crystal	space group	system	functional	remark	isotropic component of the ⁹¹Zr hyperfine tensor [MHz]
monoclinic ZrO2	P21/c	F on O's site next to interstitial F, charge +1, spin 1/2, on the O site with 3 Zr at a mean 2.09 Å, about C1 symmetry, nucleus: Zr with 7 O at 2.05 to 2.27 Å, 3.53 Å from the atom with the most spin	HSE06 hybrid DFT	the isotropic part is numerically unsure by about 3 MHz; the isotropic part lacks core polarization	1.60